## monoclinic zirconia, substitutional C impurity at the O site next to a substitutional N impurity at the O site, charge +2, at a 3-fold site of O, C1 symmetry, atom: the defect's N, with 1 C and 3 Zr as neighbours
r²SCAN results
Einstein wavenumber ν̃_E in the stiffest direction with the remaining atoms held fixed: 1197 cm^-1
Einstein wavenumber along the intermediate principal axis (all other atoms fixed): 395 cm^-1
single-atom vibrational frequency in the softest direction with all other atoms frozen: 362 cm^-1

## α-quartz SiO2 (space group P3221), S on O's site, charge 0, C1 symmetry, atom: the defect's S, with 2 Si as neighbours
HSE06 at r2SCAN's lattice results
Einstein wavenumber ν̃_E in the stiffest direction with the remaining atoms held fixed: 488 cm^-1

## 4H-silicon carbide, substitutional As impurity at the Si site next to a substitutional Cl impurity at the C site, 4H polytype, charge +2, Cs symmetry, atom: the defect's Cl, with 3 Si and 1 As as neighbours
PBEsol at r2SCAN's lattice results
Einstein wavenumber ν̃_E in the stiffest direction with the remaining atoms held fixed: 294 cm^-1

## monoclinic gallium oxide, substitutional P impurity at the O site, charge -1, at a 3-fold site of O, Cs symmetry, atom: the defect's P, with 5 Ga as neighbours
HSE06 at r2SCAN's lattice results
Einstein wavenumber ν̃_E in the stiffest direction with the remaining atoms held fixed: 474 cm^-1

## diamond cubic Si (space group Fd-3m), Al on Si's site next to interstitial Ni, charge -1, Cs symmetry, atom: the defect's Al, with 4 Si and 1 Ni as neighbours
r²SCAN results
Einstein wavenumber ν̃_E in the stiffest direction with the remaining atoms held fixed: 409 cm^-1
Einstein wavenumber along the intermediate principal axis (all other atoms fixed): 325 cm^-1
single-atom vibrational frequency in the softest direction with all other atoms frozen: 273 cm^-1
highest local vibrational mode (LVM) frequency with only this atom allowed to move (64-site supercell, single-k-point sampling): 414 cm^-1

## C (carbon) (space group Fd-3m), substitutional B next to substitutional Sn, charge 0, C3v symmetry, atom: the defect's B, with 3 C and 1 Sn as neighbours
PBEsol at r2SCAN's lattice results
Einstein wavenumber ν̃_E in the stiffest direction with the remaining atoms held fixed: 1024 cm^-1

## cubic yttrium oxide, substitutional Al impurity at the Y site next to a substitutional Ca impurity at the Y site, charge -1, C1 symmetry, atom: the defect's Al, with 4 O as neighbours
RPBE at r2SCAN's lattice results
Einstein wavenumber ν̃_E in the stiffest direction with the remaining atoms held fixed: 428 cm^-1

## ZB gallium arsenide, antisite Ga on the As sublattice next to a substitutional N impurity at the As site, charge 0, Cs symmetry, atom: the defect's N, with 4 Ga as neighbours
r²SCAN results
remark: the ground state's spin is unsure; a nearby empty level may soften the modes too much; another spin is lower in r2SCAN
Einstein wavenumber ν̃_E in the stiffest direction with the remaining atoms held fixed: 465 cm^-1
Einstein wavenumber along the intermediate principal axis (all other atoms fixed): 441 cm^-1
single-atom vibrational frequency in the softest direction with all other atoms frozen: 438 cm^-1

## hexagonal lanthanum oxide (space group P-3m1), substitutional N impurity at the O site, charge +4, at a 4-fold site of O, C1 but nearly Cs symmetry, atom: the defect's N, with 2 O and 4 La as neighbours
r²SCAN results
Einstein wavenumber ν̃_E in the stiffest direction with the remaining atoms held fixed: 860 cm^-1
Einstein wavenumber along the intermediate principal axis (all other atoms fixed): 703 cm^-1
single-atom vibrational frequency in the softest direction with all other atoms frozen: 230 cm^-1

## h-boron nitride, substitutional O impurity at the N site next to a substitutional O impurity at the N site, at the measured lattice, charge 0, C1 symmetry, atom: the defect's O with the longer distance to its nearest B, with 2 B as neighbours
RPBE results
Einstein wavenumber ν̃_E in the stiffest direction with the remaining atoms held fixed: 934 cm^-1

## sphalerite zinc selenide, interstitial H, charge -1, C2v symmetry, atom: the defect's H, with 2 Zn as neighbours
r²SCAN results
remark: the structure may be metastable in r2SCAN
Einstein wavenumber ν̃_E in the stiffest direction with the remaining atoms held fixed: 1334 cm^-1
Einstein wavenumber along the intermediate principal axis (all other atoms fixed): 1091 cm^-1
single-atom vibrational frequency in the softest direction with all other atoms frozen: 747 cm^-1

## germanium-I, substitutional S next to interstitial H, at the measured lattice, charge +1, C3v symmetry, atom: the defect's H, with 1 Ge as neighbours
r²SCAN results
remark: the cell may be too small
Einstein wavenumber ν̃_E in the stiffest direction with the remaining atoms held fixed: 2115 cm^-1
Einstein wavenumber along the intermediate principal axis (all other atoms fixed): 534 cm^-1
single-atom vibrational frequency in the softest direction with all other atoms frozen: 533 cm^-1

## zinc-blende cadmium telluride, substitutional Cl impurity at the Te site next to the Cd vacancy, charge -1, C3v symmetry, atom: the defect's Cl, with 3 Cd as neighbours
HSE06 at r2SCAN's lattice results
highest local vibrational mode (LVM) frequency with only this atom allowed to move (64-site supercell, single-k-point sampling): 129 cm^-1

## zinc-blende GaP (space group F-43m), O on P's site next to interstitial H, charge +2, Cs symmetry, atom: the defect's O, with 1 H and 2 Ga as neighbours
r²SCAN results
Einstein wavenumber ν̃_E in the stiffest direction with the remaining atoms held fixed: 900 cm^-1
Einstein wavenumber along the intermediate principal axis (all other atoms fixed): 387 cm^-1
single-atom vibrational frequency in the softest direction with all other atoms frozen: 276 cm^-1

## α-Al2O3 (space group R-3c), C on O's site next to N on O's site, charge 0, C1 symmetry, atom: the defect's C, with 1 N and 4 Al as neighbours
r²SCAN results
Einstein wavenumber ν̃_E in the stiffest direction with the remaining atoms held fixed: 861 cm^-1
Einstein wavenumber along the intermediate principal axis (all other atoms fixed): 653 cm^-1
single-atom vibrational frequency in the softest direction with all other atoms frozen: 552 cm^-1

## ferroelectric orthorhombic hafnium oxide, substitutional N impurity at the O site, charge +2, at a 3-fold site of O, C1 symmetry, atom: the defect's N, with 1 O and 2 Hf as neighbours
r²SCAN results
Einstein wavenumber ν̃_E in the stiffest direction with the remaining atoms held fixed: 760 cm^-1
Einstein wavenumber along the intermediate principal axis (all other atoms fixed): 665 cm^-1
single-atom vibrational frequency in the softest direction with all other atoms frozen: 343 cm^-1

## wurtzite zinc oxide (space group P6_3mc), substitutional In impurity at the Zn site next to a substitutional Na impurity at the Zn site, charge 0, Cs symmetry, atom: the defect's Na, with 4 O as neighbours
r²SCAN results
Einstein wavenumber ν̃_E in the stiffest direction with the remaining atoms held fixed: 309 cm^-1
Einstein wavenumber along the intermediate principal axis (all other atoms fixed): 299 cm^-1
single-atom vibrational frequency in the softest direction with all other atoms frozen: 260 cm^-1

## HfSiO4 (hafnium silicate) (space group I4_1/amd), substitutional P impurity at the Si site next to the Si vacancy, charge -3, C1 symmetry, atom: the defect's P, with 4 O as neighbours
r²SCAN results
remark: the structure may be metastable in r2SCAN
Einstein wavenumber ν̃_E in the stiffest direction with the remaining atoms held fixed: 820 cm^-1
Einstein wavenumber along the intermediate principal axis (all other atoms fixed): 721 cm^-1
single-atom vibrational frequency in the softest direction with all other atoms frozen: 707 cm^-1

## zinc-blende gallium antimonide, substitutional Be impurity at the Ga site, charge -1, Td symmetry, atom: the defect's Be, with 4 Sb as neighbours
r²SCAN results
Einstein wavenumber ν̃_E in the stiffest direction with the remaining atoms held fixed: 427 cm^-1
Einstein wavenumber along the intermediate principal axis (all other atoms fixed): 426 cm^-1
single-atom vibrational frequency in the softest direction with all other atoms frozen: 426 cm^-1

## 2H-tungsten disulfide, substitutional N impurity at the S site next to a substitutional Ta impurity at the W site, 2H polytype, at the measured lattice, charge -1, Cs symmetry, atom: the defect's N, with 2 W and 1 Ta as neighbours
r²SCAN results
Einstein wavenumber ν̃_E in the stiffest direction with the remaining atoms held fixed: 602 cm^-1
Einstein wavenumber along the intermediate principal axis (all other atoms fixed): 592 cm^-1
single-atom vibrational frequency in the softest direction with all other atoms frozen: 563 cm^-1

## cubic zinc telluride, substitutional P impurity at the Te site next to interstitial H, charge 0, C3v symmetry, atom: the defect's H, with 1 P as neighbours
r²SCAN results
remark: the defect has a further local mode, which wasn't calculated
Einstein wavenumber ν̃_E in the stiffest direction with the remaining atoms held fixed: 2197 cm^-1
Einstein wavenumber along the intermediate principal axis (all other atoms fixed): 508 cm^-1
single-atom vibrational frequency in the softest direction with all other atoms frozen: 508 cm^-1

## wurtzite aluminum nitride, substitutional Ge impurity at the Al site next to a substitutional Si impurity at the Al site, charge -2, Cs symmetry, atom: the defect's Si, with 4 N as neighbours
r²SCAN results
Einstein wavenumber ν̃_E in the stiffest direction with the remaining atoms held fixed: 658 cm^-1
Einstein wavenumber along the intermediate principal axis (all other atoms fixed): 535 cm^-1
single-atom vibrational frequency in the softest direction with all other atoms frozen: 495 cm^-1

## zinc-blende indium phosphide, antisite P on the In sublattice next to antisite P on the In sublattice, charge -2, C1 symmetry, atom: the other of the defect's two P, with 3 P as neighbours
r²SCAN results
remark: further local modes may be missing
Einstein wavenumber ν̃_E in the stiffest direction with the remaining atoms held fixed: 370 cm^-1
Einstein wavenumber along the intermediate principal axis (all other atoms fixed): 330 cm^-1
single-atom vibrational frequency in the softest direction with all other atoms frozen: 269 cm^-1

## bixbyite In2O3 (space group Ia-3), Mg on In's site next to Si on In's site, charge 0, C1 symmetry, atom: the defect's Si, with 4 O as neighbours
r²SCAN results
remark: the structure may be metastable in r2SCAN; further local modes may be missing
Einstein wavenumber ν̃_E in the stiffest direction with the remaining atoms held fixed: 607 cm^-1
Einstein wavenumber along the intermediate principal axis (all other atoms fixed): 543 cm^-1
single-atom vibrational frequency in the softest direction with all other atoms frozen: 522 cm^-1

## alpha-SnO (space group P4/nmm), In on Sn's site next to N on O's site, charge -1, Cs symmetry, atom: the defect's N, with 3 Sn and 1 In as neighbours
r²SCAN results
Einstein wavenumber ν̃_E in the stiffest direction with the remaining atoms held fixed: 542 cm^-1
Einstein wavenumber along the intermediate principal axis (all other atoms fixed): 523 cm^-1
single-atom vibrational frequency in the softest direction with all other atoms frozen: 426 cm^-1

## HfZrO4 (HZO) (space group Pc), substitutional Al impurity at the Zr site, polar orthorhombic phase, Hf and Zr in alternate (001) planes, charge -1, C1 symmetry, atom: the defect's Al, with 6 O as neighbours
r²SCAN results
Einstein wavenumber ν̃_E in the stiffest direction with the remaining atoms held fixed: 371 cm^-1
Einstein wavenumber along the intermediate principal axis (all other atoms fixed): 339 cm^-1
single-atom vibrational frequency in the softest direction with all other atoms frozen: 328 cm^-1
highest local vibrational mode (LVM) frequency with only this atom allowed to move (96-site supercell, single-k-point sampling): 370 cm^-1

## cubic boron arsenide (space group F-43m), interstitial H, charge +1, Cs symmetry, atom: the defect's H, with 1 B and 1 As as neighbours
r²SCAN results
Einstein wavenumber ν̃_E in the stiffest direction with the remaining atoms held fixed: 2292 cm^-1
Einstein wavenumber along the intermediate principal axis (all other atoms fixed): 754 cm^-1